First-principles data

trigonal Mg2CdHf3N6 in P31m / AK13 / mean electronic relative permittivity 6.550 / long-wavelength refractive index (mean over directions) 2.559 / birefringence (extraordinary less ordinary index) -0.327
LiBiZr2O6 in R3 / HLE16 / mean electronic relative permittivity 4.689 / long-wavelength refractive index (mean over directions) 2.165